First-principles data

Q: What does GGA-PBEsol give for pyrochlore lutetium titanate?
A: The harmonic average of the effective mass of holes over crystal directions is 1.151 m₀.

Q: What does GGA-PBEsol give for Mg₆S₄TeSe [R3, No. 146]?
A: The E_f is -1.27 eV/atom.

Task: estimate the SCAN result for V₃Mn₃Sn₂ intermetallic [P6̄m2, No. 187] (-0.8% (0001) biaxial strain).
Answer: mean density of states in a window of roughly ±0.2 eV centred on EF 0.732 states/eV per atom, spin polarisation in the vicinity of the Fermi level -19.86 % and largest on-site spin moment 2.084 Bohr magnetons

Q: What does MACE-MPA-0 (machine-learned potential) give for yttrium lutetium oxide (YLuO₃) [R3c, No. 161]?
A: The volume per atom is 14.2 Å³/atom.